{"compound": "Sc3RhPd2Ga3 intermetallic", "space_group": "P-62m", "method": "r²SCAN", "remark": "metallic, and in good metals electrons carry most of the heat", "B/G": 2.82, "longitudinal sound velocity [km/s]": 5.01, "transverse sound velocity [km/s]": 2.46, "average elastic wave velocity v_m [km/s]": 2.76, "Debye temperature [K]": 320, "glass limit of κ_lat [W/(m K)]": 0.84}
{"compound": "lanthanum copper oxide La2Cu2O5", "space_group": "C2/c", "method": "r²SCAN", "B/G": 2.32, "longitudinal sound velocity [km/s]": 5.69, "transverse sound velocity [km/s]": 2.98, "average elastic wave velocity v_m [km/s]": 3.33, "Debye temperature [K]": 423, "glass limit of κ_lat [W/(m K)]": 1.2}
{"compound": "ScTi2 intermetallic", "space_group": "Cmcm", "method": "r²SCAN", "remark": "metallic, and in good metals electrons carry most of the heat", "B/G": 2.05, "longitudinal sound velocity [km/s]": 5.86, "transverse sound velocity [km/s]": 3.19, "average elastic wave velocity v_m [km/s]": 3.56, "Debye temperature [K]": 392, "glass limit of κ_lat [W/(m K)]": 0.93}
{"compound": "C2H8NO3P", "space_group": "P212121", "method": "r2SCAN+rVV10", "B/G": 2.18, "longitudinal sound velocity [km/s]": 4.61, "transverse sound velocity [km/s]": 2.46, "average elastic wave velocity v_m [km/s]": 2.75, "Debye temperature [K]": 402, "glass limit of κ_lat [W/(m K)]": 1.3}
{"compound": "YCoB5O10", "space_group": "P21/c", "method": "r2SCAN+U", "B/G": 2.42, "longitudinal sound velocity [km/s]": 7.99, "transverse sound velocity [km/s]": 4.12, "average elastic wave velocity v_m [km/s]": 4.61, "Debye temperature [K]": 662, "glass limit of κ_lat [W/(m K)]": 2.1}
{"compound": "C5H5Cs", "space_group": "Pnma", "method": "r2SCAN+rVV10", "B/G": 3.16, "longitudinal sound velocity [km/s]": 2.73, "transverse sound velocity [km/s]": 1.29, "average elastic wave velocity v_m [km/s]": 1.45, "Debye temperature [K]": 188, "glass limit of κ_lat [W/(m K)]": 0.56}
{"compound": "YMgAg2", "space_group": "P63/mmc", "method": "r²SCAN", "remark": "metallic, and in good metals electrons carry most of the heat", "B/G": 2.85, "longitudinal sound velocity [km/s]": 4.08, "transverse sound velocity [km/s]": 2.00, "average elastic wave velocity v_m [km/s]": 2.24, "Debye temperature [K]": 239, "glass limit of κ_lat [W/(m K)]": 0.58}
{"compound": "Ca2CdO2Cl2", "space_group": "C2/m", "method": "r²SCAN", "B/G": 2.37, "longitudinal sound velocity [km/s]": 4.92, "transverse sound velocity [km/s]": 2.56, "average elastic wave velocity v_m [km/s]": 2.86, "Debye temperature [K]": 314, "glass limit of κ_lat [W/(m K)]": 0.76}
{"compound": "AgZn6Al3", "space_group": "P-3m1", "method": "r²SCAN", "remark": "metallic, and in good metals electrons carry most of the heat", "B/G": 3.05, "longitudinal sound velocity [km/s]": 4.55, "transverse sound velocity [km/s]": 2.17, "average elastic wave velocity v_m [km/s]": 2.44, "Debye temperature [K]": 294, "glass limit of κ_lat [W/(m K)]": 0.81}
{"compound": "La2AsP", "space_group": "P4/mmm", "method": "r2SCAN+rVV10", "B/G": 1.60, "longitudinal sound velocity [km/s]": 4.96, "transverse sound velocity [km/s]": 2.89, "average elastic wave velocity v_m [km/s]": 3.21, "Debye temperature [K]": 312, "glass limit of κ_lat [W/(m K)]": 0.64}
{"compound": "HfZrCuIn intermetallic", "space_group": "P4mm", "method": "r²SCAN", "remark": "metallic, and in good metals electrons carry most of the heat", "B/G": 2.71, "longitudinal sound velocity [km/s]": 4.21, "transverse sound velocity [km/s]": 2.09, "average elastic wave velocity v_m [km/s]": 2.35, "Debye temperature [K]": 261, "glass limit of κ_lat [W/(m K)]": 0.65}
{"compound": "lanthanum manganese copper arsenide La2Mn3Cu9As7", "space_group": "P-6", "method": "r²SCAN", "B/G": 2.18, "longitudinal sound velocity [km/s]": 4.67, "transverse sound velocity [km/s]": 2.49, "average elastic wave velocity v_m [km/s]": 2.78, "Debye temperature [K]": 327, "glass limit of κ_lat [W/(m K)]": 0.84}